## cubic In2O3, In-site Mn, charge 0, spin 2, on the In site with 6 O at a mean 2.19 Å, about C2 symmetry, nucleus: In with 6 O at 2.13 to 2.28 Å, 3.77 Å from the atom with the most spin, mean of 2 alike
hybrid DFT (HSE06) results
remark: the isotropic part lacks core polarization
isotropic ¹¹⁵In hyperfine coupling a: 10.0 MHz
axial ¹¹⁵In hyperfine coupling b (A∥ = a + 2b): 0.60 MHz

## monoclinic ZnGaInO4 (P2/m, monoclinic), missing In atom, Ga and Zn ordered in rows, charge -2, spin 1/2, on the In site with 6 O at a mean 2.19 Å, about Cs symmetry, nucleus: In with 6 O at 2.09 to 2.26 Å, 2.23 Å from the atom with the most spin, mean of 2 alike
PBEsol on HSE06 geometries results
remark: the isotropic part lacks core polarization
isotropic ¹¹⁵In hyperfine coupling a: -81.6 MHz
axial ¹¹⁵In hyperfine coupling b (A∥ = a + 2b): -1.72 MHz